Calculations on ordered In$_{0.5}$Ga$_{1.5}$O$_3$ (P$\bar{1}$) with r2SCAN yield a Ga 4p orbital occupancy per atom of 0.8, a centroid of the occupied Ga 4p PDOS (E$_{VBM}$ = 0) of -3.29 eV, an O 2p orbital occupancy per atom of 4.9 and a centroid of the occupied O 2p PDOS (E$_{VBM}$ = 0) of -2.21 eV.